[HSE] Hf3TiO8 (R-3m), at 16 GPa: calculated minimum vertical band gap = 3.851 eV
[GW (G0W0 from r2SCAN)] InAlPAs (Cm): calculated minimum vertical band gap = 1.983 eV